Computed values

r2SCAN+rVV10 with HSE06 band edges predicts that a ZnF₂(101)/Te₂SO₇(110) heterostructure has a valence offset (film less substrate) of -1.74 eV and a conduction offset (film less substrate) of -0.408 eV. r2SCAN+rVV10 gives WN(0001) on β-W(110) a work of separation of 6.54 J/m², a shortest distance across of 2.56 Å and a contact potential of 0.460 eV. r²SCAN gives normal spinel MgAl₂O₄ an energy given off on taking up solid Ni of 0.00 eV per Ni atom and a mass that the first step takes up as Ni of 0.0 %. r2SCAN+rVV10 gives LiBr(110) on ErNiSb(110) a work of separation of 0.585 J/m², a shortest distance across of 2.53 Å and an interface dipole of -0.611 eV.